Calculated properties

DFT-LDA run on Mg2PbZnSe4 (I-42m) finished: volume = 26.9 Å^3/atom
DFT (PBEsol) run on MgPt2Zn2Ga2 (No. 166) finished: volume = 15.7 Å^3/atom